DFT results

Li2Sr2Mg2SiTeSe2 (P-3m1); DD-r2SCANH with spin-orbit coupling; bandgap difference (lowest direct − fundamental, DD-r2SCANH) 0.79 eV
Ni5Cu6Ga (P63), (0001) surface; RPBE; RPBE adsorption energy of H -0.17 eV